## Au3Na4Pb4Pd [C222, No. 21]
DFT (PBE) results
remark: doubtful: it includes the strain energy of another functional's geometry
ΔE_mix vs. Fmmm NaAuPb and Fmmm NaPdPb: -3.065 meV atom⁻¹